Q: What does transition-state theory on rev-vdW-DF2//r²SCAN+rVV10 give for the reaction Ru(EtCp)2 → Ru(EtCp)* + EtCp* (Ru(EtCp)2 = bis(ethylcyclopentadienyl)ruthenium) on clean (10-10) facet of Ru (0.92 nm² cell, gas at 10 Pa) (remark: this method missed its lab check on sticking probabilities; a higher saddle may lie on the way; crowded by its periodic images; its electronic state is in doubt; r2SCAN+rVV10's magnetism here may be an artefact; the adsorbed molecule has a nearly broken bond; the saddle may be that of another motion; with estimated vibrations)?
A: The log10(k/s⁻¹) from the adsorbed state at 250 °C is 5.5.

Q: What does transition-state theory on optB88-vdW//r²SCAN+rVV10 give for the reaction Hf(NMe2)4 → C8H23HfN4* + H* (by C-H scission; Hf(NMe2)4 = tetrakis(dimethylamido)hafnium) at a full inhibitor layer of butylphosphonic acid (bound by BuPO3H2 → PC4H10O3* + H*; 3.8 per nm²) on bare C54-TiSi2(001) (1.57 nm² cell, gas at 10 Pa) (remark: not checked against measurements; an unconfirmed saddle; assumes that the H is carried off; the slab has a lower form; with estimated vibrations)?
A: The log10 of the site-normalised net rate (s⁻¹) at 150 °C, parallel reactions not considered is -12.2, the log10 of the site-normalised net rate (s⁻¹) at 250 °C, parallel reactions not considered is -11.3 and the log10 of the site-normalised net rate (s⁻¹) at 350 °C, parallel reactions not considered is -10.6.

Q: What does rev-vdW-DF2//r²SCAN+rVV10 give for the reaction MoCl5 → MoCl4* + Cl* at a full inhibitor layer of trimethoxy(propyl)silane (bound by Si(nPr)(OMe)3 + H* → SiC5H13O2* + CH4O; 2.0 per nm²) on amorphous WO3 with an OH density of 4.1 nm⁻², as a model of native W oxide (1.46 nm² cell) (remark: not checked against measurements; one patch of a glass that a learned potential made)?
A: The energy change of reaction from isolated reactants to adsorbed products is -0.32 eV.

Task: estimate the transition-state theory on optB88-vdW//r²SCAN+rVV10 result for the reaction Ru(cymene)(chd) → Ru(cymene)* + chd* (Ru(cymene)(chd) = (1,3-cyclohexadiene)(p-cymene)ruthenium) at a full inhibitor layer of butanethiol (bound by BuSH → C4H9S* + ½ H2; 5.6 per nm²), less one molecule per cell, on clean (100) surface of TiN (1.78 nm² cell, gas at 10 Pa) (remark: not checked against measurements; from a constrained structure, not a true saddle; the reference layer relaxed to a lower form; with estimated vibrations).
Answer: log10(k/s⁻¹) from the adsorbed state at 250 °C -71.4

Q: What does transition-state theory on HSE06-D3(BJ)//r²SCAN+rVV10 give for the reaction Ru(tmm)(CO)3 → Ru(tmm)(CO)2* + CO (Ru(tmm)(CO)3 = tricarbonyl(trimethylenemethane)ruthenium) at a full inhibitor layer of (dimethylamino)trimethylsilane (bound by SiMe3(NMe2) + H* → SiC3H9* + C2H7N; 2.8 per nm²) on hydroxylated wurtzite ZnO(0001), with 5.6 bridging OH per nm² (1.44 nm² cell, gas at 10 Pa) (remark: not checked against measurements; a structure isn't fully relaxed; from a constrained structure, not a true saddle; the polar slab has an unscreened field; with estimated vibrations)?
A: The log10(k/s⁻¹) from the adsorbed state at 250 °C is -19.6.

Q: What does transition-state theory on rev-vdW-DF2//r²SCAN+rVV10 give for bis(N,N'-diisopropylacetamidinato)cobalt adsorbed on a full inhibitor layer of (dimethylamino)trimethylsilane (bound by SiMe3(NMe2) + H* → SiC3H9* + C2H7N; 0.7 per nm²) on methylated amorphous SiO2 with 2.8 Si-CH3/nm² and 1.4 OH/nm² (model of SiOCH) (1.45 nm² cell, gas at 10 Pa) (remark: not checked against measurements; one patch of a glass that a learned potential made; the slab may have a lower form; with estimated vibrations)?
A: The log₁₀ of the equilibrium fractional surface coverage of the undissociated molecule at 250 °C, reactions excluded is -9.8.

Task: estimate the transition-state theory on optB88-vdW//r²SCAN+rVV10 result for the reaction Si-H* + Hf(NEtMe)4 → Si-NEtMe* + HfH(NEtMe)3 (Hf(NEtMe)4 = tetrakis(ethylmethylamido)hafnium) on Si(110), with one H on each top Si atom (1.25 nm² cell, gas at 10 Pa) (remark: r2SCAN+rVV10 missed its lab check on sticking probabilities; crowded by its periodic images; from a constrained structure, not a true saddle; with estimated vibrations).
Answer: log10(k/s⁻¹) from the adsorbed state at 250 °C -2.3

Q: What does rev-vdW-DF2//r²SCAN+rVV10 give for a full inhibitor layer of aniline (bound by aniline → C6H6N* + ½ H2) on bare TaN(100) (cubic, distorted) (1.54 nm² cell, 3.9 molecules per nm²) (remark: r2SCAN+rVV10 missed its lab check on layers' densities and losses; its electronic state is in doubt)?
A: The mean per-molecule reaction energy (ΔE) is -1.71 eV.

Task: estimate the RPBE//r²SCAN+rVV10 result for the reaction C2H2N3* + H2O → triazole + OH* at a full inhibitor layer of 1,2,4-triazole (bound by triazole → C2H2N3* + ½ H2; 5.4 per nm²) on bare Cu(111) (1.48 nm² cell) (remark: r2SCAN+rVV10 missed its lab check on layers' densities and losses; from a constrained structure, not a true saddle; includes a rearrangement of the surface; other bonds change too).
Answer: barrier height measured from the adsorbed state 0.04 eV

Q: What does transition-state theory on rev-vdW-DF2//r²SCAN+rVV10 give for the reaction N-H* + Hf(NMe2)4 → N-Hf(NMe2)3* + HNMe2 (Hf(NMe2)4 = tetrakis(dimethylamido)hafnium) at a full inhibitor layer of pinacolborane (bound by HBpin + H* → BC6H12O2* + H2; 1.7 per nm²), less one molecule per cell, on NH2/NH-terminated amorphous Si3N4 (4.3 NH2/nm², 4.3 NH/nm²) (1.16 nm² cell, gas at 10 Pa) (remark: not checked against measurements; crowded by its periodic images; its edge-sharing tetrahedra may be unusually reactive; one patch of a glass that a learned potential made; the slab has a lower form; with estimated vibrations)?
A: The Arrhenius activation energy for reaction from the adsorbed state (250 °C) is 0.19 eV and the log10(k/s⁻¹) from the adsorbed state at 250 °C is 11.3.

Task: estimate the transition-state theory on HSE06-D3(BJ)//r²SCAN+rVV10 result for diethylzinc adsorbed on a full inhibitor layer of (dimethylamino)trimethylsilane (bound by SiMe3(NMe2) + H* → SiC3H9* + C2H7N; 2.5 per nm²) on a-HfO2 slab with 6.7 surface OH per nm² (1.19 nm² cell) (remark: not checked against measurements; one patch of a glass that a learned potential made; with estimated vibrations).
Answer: k_B T² d ln k_des/dT for molecular desorption at 250 °C 0.55 eV, base-10 logarithm of the rate constant for desorption of the intact molecule in s⁻¹ at 150 °C 10.4, base-10 logarithm of the rate constant for desorption of the intact molecule in s⁻¹ at 250 °C 11.7 and base-10 logarithm of the rate constant for desorption of the intact molecule in s⁻¹ at 350 °C 12.5

Q: What does transition-state theory on optB88-vdW//r²SCAN+rVV10 give for the reaction MoCl5 → MoCl4* + Cl* at a full inhibitor layer of phenylphosphonic acid (bound by PhPO3H2 → PC6H6O3* + ½ H2; 2.0 per nm²), less one molecule per cell, on clean (110) facet of W (1.48 nm² cell, gas at 10 Pa) (remark: not checked against measurements; from a constrained structure, not a true saddle; with estimated vibrations)?
A: The Arrhenius activation energy for reaction from the adsorbed state (400 °C) is 0.13 eV, the log10(k/s⁻¹) from the adsorbed state at 400 °C is 12.2 and the lg(r_f / s⁻¹) per site, reverse reaction excluded, T = 400 °C is 4.1.